Simulation summary

formula, space group, case, functional, remark, result
Ba2In2O5, Ima2, -, PBE, -, energy of formation -2.04 eV per atom
HFeSe2, "Pnma, orthorhombic", "(100)-oriented surface, thickness t = 6.0 Å", PBE, doubtful: it includes the strain energy of another functional's geometry, surface energy 0.30 J/m²
Al-Cu compound Al2Cu, "P2/m, monoclinic", "(001)-oriented surface, thickness t = 6.6 Å", LDA, doubtful: it includes the strain energy of another functional's geometry, surface energy 1.19 J/m²
NbSiC2, "P63mc, hexagonal", "(10-10)-oriented surface, thickness t = 11.0 Å", PBE, -, work function 3.39 eV